diffusion of the Ti vacancy along the coherent interface of C54 TiSi2(001) with O-terminated α-quartz SiO2(0001), matched at 1:1 surface cells, rotated by 0.1°, SiO2 strained by -2.9% and -3.4%, with a the shortest axis and c the longest | r2SCAN (remark: this method missed its lab check; an idealized interface) | E_seg relative to the same defect in bulk TiSi2 (negative = bound): -2.19 eV
diffusion of the pair of substitutional Sb and a vacancy on Si sites along the (113) twin boundary in C54 TiSi2, taking a as the shortest and c as the longest cell axis | PBEsol (remark: not checked against measurements) | E_seg relative to the same defect in bulk TiSi2 (negative = bound): -2.46 eV
diffusion of the interstitial O along the coincidence interface of C54 TiSi2(001) with Si-terminated 3C-SiC(111), matched at 3:7 surface cells, rotated by 10.7°, SiC strained by 1.6% and 1%, with a the shortest axis and c the longest | r2SCAN (remark: this method missed its lab check; an idealized interface) | E_seg relative to the same defect in bulk TiSi2 (negative = bound): -2.46 eV